First-principles data

According to r2SCAN, CrRh₃ in Pmmn has a largest local spin moment inside an integration sphere of 2.60 Bohr magnetons.

According to r2SCAN, Mg₄Pd₅Sn₆ in R3m has a Re(ε) at 633 nm of -9.7 and an imaginary dielectric function ε2(633 nm) of 8.3.

At the r²SCAN+rVV10 level, Y₈Ga₃Te₄S in R3̄m shows a reflectance at a wavelength of 450 nm of 33 %, a reflectance at a wavelength of 550 nm of 31 %, a reflectance at a wavelength of 633 nm of 34 % and a reflectance at a wavelength of 650 nm of 35 %.

At the r²SCAN + SOC level, ordered Rb₀.₇₅Na₀.₂₅Br in Cmmm shows a valence-band spin-splitting energy of 0.00 meV, a valence-band spin-splitting coefficient α of 0.00 eV Å, a SOC-induced conduction-band spin splitting of 0.00 meV and a spin-splitting coefficient αCB of 0.00 eV Å.

According to r2SCAN, LiZrRuSb in F4̄3m has a me* (DOS) of 1.2 m0, a NC (300 K) of 3.2e+19 cm⁻³, a ΔE to next CB of 0.30 eV, an effective mass (holes) of 0.70 m0, an effective hole mass for density of states calculations of 2.8 m0 and a 300 K effective density of valence-band states NV of 1.2e+20 cm⁻³.

At the r2SCAN level, Ti₃Ta₂Rh in Cmmm shows a per-atom electron population of the occupied Ti(3d) states of 2.9, an occupied Ti 3d band centre relative to EF of -1.58 eV, a per-atom electron population of the occupied Ta(5d) states of 4.2, an occupied Ta 5d band centre relative to EF of -1.63 eV, a per-atom electron population of the occupied Rh(4d) states of 8.3 and an occupied Rh 4d band centre relative to EF of -3.21 eV.

At the r2SCAN level, LiSbSiO5 in C2/c shows an average volume per atom of 11.6 A^3/atom.

At the r2SCAN level, Li₃Ba₂NbN₄ in C2/c shows a mean Bader effective charge QB of Li of 0.87 e, a mean Bader effective charge QB of Ba of 1.34 e, a mean Bader effective charge QB of Nb of 2.16 e and a mean Bader effective charge QB of N of -1.86 e.

According to r²SCAN+U shifted to the HSE06 gap, CaLaCoO₄ in I4mm has a long-wavelength refractive index of 2.20, an optical dielectric constant of 4.85, a refractive index at 589 nm of 2.30, an optical anisotropy Δn in the long-wavelength limit of 0.075, an optical birefringence at 589 nm of 0.063 and a constringence of 14.

According to r2SCAN, ScRu₂Ge₂ in I4/mmm has a L* value of 72, an a* value of 2, a CIELAB b* (+ yellow, − blue) of 1 and a chroma in the CIE L*a*b* colour space of 2.

At the r2SCAN level, Rb₁₀Au₄Se in R3̄m shows a total magnetic moment per atom of 0.17 μB per atom.

At the r²SCAN+U+rVV10 level, Ca₂YbCu₂O₄Br₂ in I4/mmm shows a density of states at the Fermi energy of 0.53 per eV per atom.